Simulation summary

formula	space group	system	method	density of broken bonds [per nm²]	longitudinal elastic stiffness along the plane's normal [GPa]
molybdenum carbide (MoC)	#187	cleavage along the (11-20) plane, WC-type crystal, split between atomic layers separated by 1.46 Å, exposing molybdenum and carbon on each side	DFT (r2SCAN)	28.1	651
intermetallic CuAu	#123	cleavage along the (111) plane, L1_0 structure, cleaved at an interlayer spacing of 2.23 Å, mixed Cu-Au termination on both surfaces	DFT (r2SCAN)	46.1	220